Computed values

* NaLiSiH6 [F-43m, No. 216], under uniaxial strain of +0.5% in the [111] direction: DFT (PBE) strain energy 0.009 meV/atom, longitudinal stress in uniaxial tension (+) or compression (−) 0.262 GPa
* PbGe [P3m1, No. 156], using the SnGe cell parameters: DFT (PBE) avg. NN distance rNN 2.616 Å, mean bond length between the Pb site and its 4 nearest neighbours 2.797 Å
* Ca3CSe [Pm-3m, No. 221], using the Ca3CTe cell parameters: rSCAN (remark: without LO-TO splitting) top zone-centre optical mode 341 cm^-1
* HfTaSi [Amm2, No. 38], uniaxial ε_[010] = +3%, ε⊥ = 0: DFT (PBEsol) calculated VBM–CBM gap 0.00 eV
* SiGe5N8 [I-4, No. 82]: DFT (PBEsol) electron band mass 0.26 m_e
* LiCuBr2 [Pmn21, No. 31], using the LiCuCl2 cell parameters: DFT (PBEsol) static dielectric constant 10.4
* Föppl-structure dilithium peroxide, ε_biax = +1.5% in the (0001) plane: DFT (PBEsol) electron band mass 0.92 m_e
* Sc2GaAlN4 [P3m1, No. 156]: PET-OMAD-S+D3(BJ) (machine-learned potential) elastic constant C44 58.13 GPa, VRH Poisson's ratio 0.340, polycrystalline longitudinal sound velocity 7.683 km s⁻¹, shear sound speed (polycrystalline) 3.784 km s⁻¹, Debye temperature from elastic wave velocities 548.9 K
* Si3C2 [R3m], -4.5% biaxial strain in the (0001) plane: rev-vdW-DF2 (0001) out-of-plane strain 2.370 %
* LaLuSc2O6 [R32, No. 155], using the LaLuIn2O6 cell parameters: DFT (PBEsol) calculated lowest direct bandgap 3.442 eV
* β-molybdenum monoboride [Cmcm, No. 63]: DFT-LDA electronic density of states near the Fermi level (within about 0.2 eV) 0.459 states/eV per atom, mean Fermi velocity ⟨vF⟩ 5.773 10⁵ m/s
* MgZn3Cd2O6 [Cm], -2% biaxial strain in the (100) plane: DFT (PBE) V/N 13.5 Å3/atom